First-principles data

With r²SCAN+rVV10, we obtain for initially clean Rh(111) after adsorption of 12.1 Br atoms per nm² (0.75 nm² supercell) (remark: a rebuilt layer, which a real surface needn't reach; from a provisional projection; r2SCAN+rVV10's magnetism here may be an artefact) a mean Br-Rh ICOHP (added Br bonded to 2 Rh, with at least one of those over 0.6 Å above it) of -2.49 eV and a mean Br-Rh bond order ICOBI (added Br bonded to 2 Rh, with at least one of those over 0.6 Å above it) of 0.42.